{"compound": "pristine TiN(100)", "system": "reaction Ru(cymene)(chd) → Ru(cymene)* + chd* (Ru(cymene)(chd) = (1,3-cyclohexadiene)(p-cymene)ruthenium) at a full inhibitor layer of acetylacetone (enol) (bound by Hacac → C5H7O2* + ½ H2; 3.4 per nm²), less one molecule per cell,, A = 1.78 nm² per cell", "method": "optB88-vdW//r2SCAN+rVV10", "remark": "not checked against measurements; from a constrained structure, not a true saddle; its electronic state is in doubt", "ETS − EIS, with the adsorbed state as initial state (IS) [eV]": 4.99}
{"compound": "amorphous SiO2 with 4.1 OH per nm²", "system": "reaction [C8H17O3P]H* + MoO2Cl2 → [C8H17O3P]MoO2Cl* + HCl at a full inhibitor layer of octylphosphonic acid (bound by OctPO3H2 + OH* → PC8H18O3* + H2O; 4.1 per nm²), 1.45 nm² cell, gas at 10 Pa", "method": "transition-state theory on HSE06-D3(BJ)//r2SCAN+rVV10", "remark": "not checked against measurements; a chelated product may be lower; an unconfirmed saddle; one patch of a glass that a learned potential made; the slab has a lower form; with estimated vibrations", "log10(k_rev/s⁻¹) at 400 °C": 11.4}
{"compound": "non-crystalline HfO2 with 6.7 surface OH groups per square nanometer", "system": "reaction [C8H17O3P]H* + Hf(NMe2)4 → [C8H17O3P]Hf(NMe2)3* + HNMe2 (Hf(NMe2)4 = tetrakis(dimethylamido)hafnium) at a full inhibitor layer of octylphosphonic acid (bound by OctPO3H2 + OH* → PC8H17O3* + H* + H2O; 5.0 per nm²), surface cell area 1.19 nm², p = 10 Pa", "method": "transition-state theory on HSE06-D3(BJ)//r2SCAN+rVV10", "remark": "not checked against measurements; from a constrained structure, not a true saddle; one patch of a glass that a learned potential made; the reference layer relaxed to a lower form; with estimated vibrations", "Arrhenius activation energy of the reaction from the adsorbed state at 250 °C [eV]": 7.61, "log10 of the rate constant from the adsorbed state in s⁻¹ at 250 °C": -65.8, "base-10 logarithm of the reactive sticking coefficient, 250 °C": -80.2}
{"compound": "bare W(110)", "system": "reaction C8H18O3P* → C8H18O2P* + O* at a full inhibitor layer of octylphosphonic acid (bound by OctPO3H2 → PC8H18O3* + ½ H2; 5.4 per nm²), 1.48 nm² cell", "method": "RPBE//r2SCAN+rVV10", "remark": "r2SCAN+rVV10 missed its lab check on layers' densities and losses; the products may lie far above their lowest places", "reaction energy ΔE, products in the adsorbed state [eV]": 0.53}
{"compound": "bare Cu(111) surface", "system": "reaction CoCp(CO)2 → Co(C5H5)(CO)* + CO* (CoCp(CO)2 = dicarbonyl(cyclopentadienyl)cobalt), A = 0.88 nm² per cell", "method": "r2SCAN+rVV10", "remark": "this method missed its lab check on barriers; a structure isn't fully relaxed", "ETS − EIS, with the adsorbed state as initial state (IS) [eV]": 0.26, "apparent barrier (transition state vs. separated reactants) [eV]": -1.07}
{"compound": "bare Ru(0001)", "system": "reaction [C2H4S2]H* + Hf(NMe2)4 → [C2H4S2]Hf(NMe2)3* + HNMe2 (Hf(NMe2)4 = tetrakis(dimethylamido)hafnium) at a full inhibitor layer of 1,2-ethanedithiol (bound by ethanedithiol → C2H5S2* + ½ H2; 3.2 per nm²), less one molecule per cell,, 1.57 nm² cell, gas at 10 Pa", "method": "transition-state theory on r2SCAN+rVV10", "remark": "not checked against measurements; with estimated vibrations", "log10(r_net / s⁻¹) per site at 150 °C, competing reactions neglected": 4.0, "log10(r_net / s⁻¹) per site at 250 °C, competing reactions neglected": 2.3, "log10(r_net / s⁻¹) per site at 350 °C, competing reactions neglected": 0.9}
{"compound": "non-crystalline Al2O3 with 7.2 surface OH groups per square nanometer", "system": "reaction SiPh(OMe)3 → SiPh(OMe)2* + OMe* (with one of the surface's OH pulled off it and onto the Si, so that the unit has no bond to the surface; SiPh(OMe)3 = trimethoxy(phenyl)silane), A = 2.22 nm² per cell", "method": "optB88-vdW//r2SCAN+rVV10", "remark": "r2SCAN+rVV10 missed its lab check on barriers; a higher saddle may lie on the way; one patch of a glass that a learned potential made; the slab has a lower form", "ETS − EIS, with the adsorbed state as initial state (IS) [eV]": 1.19, "apparent barrier (transition state vs. separated reactants) [eV]": -0.64}
{"compound": "β-Si3N4(0001) with 6.0 OH and 6.0 NH per nm², carrying the product of O-H* + RuCpEt(CO)2 → O-Ru(C5H5)(CO)2* + C2H6", "system": "reaction Ru(C5H5)(CO)2* + H2 → RuH(C5H5)(CO)2* + H* (with that H on an atom that held the fragment), A = 1.50 nm² per cell", "method": "r2SCAN+rVV10", "remark": "not checked against measurements; a product has no bond to the surface, and might desorb; other bonds change too; the slab has a lower form", "energy of the adsorbed products relative to the separated reactants, with surface annealing [eV]": -0.75}
{"compound": "amorphous MoO3 slab with a surface OH density of 4.1 per nm², modeling the native oxide on molybdenum", "system": "reaction C4H9S* + H2 → BuSH + H* at a full inhibitor layer of butanethiol (bound by BuSH + OH* → C4H9S* + H2O; 4.1 per nm²), A = 1.46 nm² per cell", "method": "r2SCAN+rVV10", "remark": "one patch of a glass that a learned potential made", "qB(reacting S, TS) from Bader charge analysis [e]": -0.45}